First-principles data

Crystal & Space group & Case & Functional & Remark & Result \\
\hline
MgRh$_{4}$NiIn$_{2}$ & P4/mmm & neutral v$_\text{Rh}$, simulation box of 32 atoms & r2SCAN & - & mean outward shift of the defect site's first shell of neighbours -0.022 Å; largest shift of a host atom 0.166 Å \\
H4MnPO5F & P-1 & neutral H vacancy (site 3 of 4), 24-atom cell & rVV10 & - & net spin moment of the cell 9 μB; largest spin moment on one atom 4.299 μB \\
NbMnRuIr & F-43m & (110) surface, 8.7 Å film & LDA & - & net magnetic moment 1.0 μB per atom \\
La4GeAsS2 & P2/m & neutral Ge-on-S antisite (site 1 of 2), 32-atom cell & HSE06 & - & density of states within about 0.4 eV of the Fermi level 0.181 states/eV per atom \\
ZrInTe & P4/nmm & Se$_\text{Te}$, site fraction 1/8 & SCAN+rVV10 & - & density of states within about 0.4 eV of the Fermi level 0.519 states/eV per atom \\
palmierite-type Ba$_{3}$Nb$_{2}$O$_{8}$ & - & Er$_\text{Nb}$, site fraction 1/4 & r2SCAN & doubtful: it includes the strain energy of another functional's geometry & substitution energy 5.1 eV \\
InGa$_{2}$Te$_{3}$ & C2/m & - & r2SCAN+D3(BJ) & - & formation energy -0.4 eV per atom \\
TaNbPd & P4/nmm & (100) surface, 6.5 Å film & PBEsol & - & work function 4.0 eV \\
Be$_{2}$MgZn$_{5}$S$_{8}$ & Amm2 & - & MACE-MPA-0 (machine-learned potential) & - & formation energy -0.9 eV per atom \\
Nb$_{3}$Co$_{8}$Al & P3m1 & neutral v$_\text{Nb}$ (next to 12 Co and 4 Nb), simulation box of 36 atoms & r2SCAN & - & density of states within about 0.4 eV of the Fermi level 0.997 states/eV per atom; spin polarisation near the Fermi level -31.65 %; net spin moment of the cell 38.59 μB; largest spin moment on one atom 1.832 μB \\
CrMoCN & P3m1 & (11-20) surface, 7.0 Å film & r2SCAN & - & work function 4.1 eV \\
Sc$_{2}$PtSn & P4/mmm & - & vdW-DF & - & density of states within about 0.2 eV of the Fermi level 0.652 states/eV per atom; mean Fermi velocity 3.979 10⁵ m/s \\
Zr8Cu & I4/mmm & - & PET-MAD-S 1.6 (machine-learned potential) & doubtful: it relaxed to a cell whose proportions differ from the given one's by over 8%; without LO-TO splitting & highest zone-center phonon frequency 182 cm⁻¹ \\
MnFe4 & I4/mmm & (001) surface, 21.0 Å film & PET-OMat-S (machine-learned potential) & - & surface energy 2.6 J/m² \\
Ru$_{2}$CoNiAl$_{4}$ & P4/mmm & neutral v$_\text{Ru}$ (site 2 of 2), 32-atom host supercell, chemical potentials taken from the elemental phases & MACE-MPA-0 (machine-learned potential) & - & formation energy 1.1 eV \\
TaPt2 & I4/mmm & Al substituting for Pt, 1 in 18 & r2SCAN & - & substitution energy 0.1 eV \\
OsHCl$_{6}$ & C2/m & - & SCAN+rVV10 & - & largest spin moment on one atom 1.870 μB \\
InSnBi & F-43m & Hg substituting for In, 1 in 8 & PET-OMat-S (machine-learned potential) & - & substitution energy 0.0 eV \\
Rb2NiCl5 & I4mm & (100) surface, 17.6 Å film & PET-OMat-S (machine-learned potential) & - & surface energy 0.1 J/m² \\
B$_{5}$P$_{2}$AsSb$_{2}$ & C2 & (100) surface, film 11.5 angstroms in thickness & PBEsol & - & electron affinity 4.5 eV \\
2H-NbS$_{2}$ & P6$_{3}$/mmc & - & rMS-RPBEl & - & density of states within about 0.4 eV of the Fermi level 0.694 states/eV per atom \\
Cs$_{2}$Sn$_{2}$O$_{3}$ & R$\bar{3}$m & Ba$_\text{Cs}$ (site 2 of 2), 6.25% Ba substitution & AM05 & - & calculated widest gap near the Fermi level 0.924 eV; calculated gap between filled and empty levels 0.000 eV \\
NaAlSe$_{2}$ & I4/mcm & (100) surface, film 3.8 angstroms in thickness & r2SCAN+D3(BJ)-ATM & - & surface energy 0.3 J/m² \\
Mg2In7 & P-31m & (0001) surface, 7.3 Å film & r2SCAN & doubtful: the k-mesh, or the interpolation on it, may be too coarse & work function 4.3 eV \\
Ba2InTe4 & P21/m & - & PET-OMat-S (machine-learned potential) & - & bulk modulus 23 GPa \\
CaAu$_{2}$SiS$_{4}$ & I222 & - & HSE06 & - & onset of strong absorption (10 per μm) 3.440 eV; reflectance at 589 nm 19.04 %; refractive index at 589 nm 2.548; extinction coefficient at 589 nm 0.000; refractive index at 193 nm 2.336; extinction coefficient at 193 nm 1.415 \\
YAuSi & P31m & Li$_\text{Au}$, site fraction 1/9 & r2SCAN & - & density of states within about 0.4 eV of the Fermi level 0.175 states/eV per atom \\
Sr$_{2}$Ir$_{2}$GaSi & P4mm & - & AM05 & - & density of states within about 0.4 eV of the Fermi level 0.482 states/eV per atom \\
Hf6Zr2N & Fm-3m & (111) surface, 10.3 Å film & optB88-vdW & - & work function 4.9 eV \\
Pt$_{8}$Ni & I4/mmm & (100) surface, film 4.1 angstroms in thickness & PBEsol & - & surface energy 2.5 J/m² \\
W$_{8}$Mo & I4/mmm & - & PET-OMat-S (machine-learned potential) & - & bulk modulus 288 GPa \\
SnS$_{2}$ & Fd$\bar{3}$m & Au$_\text{Sn}$, 12.5% Au substitution & r2SCAN & - & lattice constant a 10.40 Å; mean distance from the doped site to its 6 nearest neighbours 2.513 Å; change in volume per atom -0.951 % \\